We ran LDA on W4V2CN5 (P3m1, trigonal) (remark: doubtful: it includes the strain energy of another functional's geometry) and found that its enthalpy of formation is -0.81 eV/atom.